Simulation summary

[optB88-vdW//rev-vdW-DF2] Rh(hfac)(CO)2 adsorbed on Rh(211) precovered with 1.1 hfac per nm², 1.78 nm² cell, hfac: hexafluoroacetylacetonate (remark: the same calculation in rev-vdW-DF2 missed its lab check on clean surfaces; it binds differently on the clean surface): change in adsorption energy from the clean surface (positive if weaker) = 0.56 eV
[rev-vdW-DF2] Mo(CO)6 adsorbed on H-precovered Mo(321) with 10.8 H atoms per nm², slab area 1.67 × 10⁻¹⁴ cm² per cell (remark: this method missed its lab check on clean surfaces; it may split as it lands; an adsorbed state may be short-lived): change in adsorption energy from the clean surface (positive if weaker) = 1.68 eV